Calculations on P substituting for Al at the Σ5 (210)[001] symmetric tilt grain boundary in CsCl-type RuAl (most stable site, one solute atom per 1.19 nm²) with r²SCAN yield a shortest P-Ru distance from the solute of 2.31 Å, a shortest P-Al distance from the solute of 2.66 Å and a Voronoi volume of the P solute of 11.5 Å³.